{"formula": "Li2Se2AsPS2", "sg": "Pm", "case": "3 + 3 superlattice", "xc": "DFT-LDA", "V/N [Å³/atom]": 18.4}